Formula & Space group & Functional & net magnetic moment μ [μ_B/atom] \\
\hline
BaMo$_{3}$Se$_{3}$ & No. 176 & r²SCAN & 0.00 \\
Mg$_{2}$Al$_{7}$ & No. 162 & GGA-PBEsol & 0.00 \\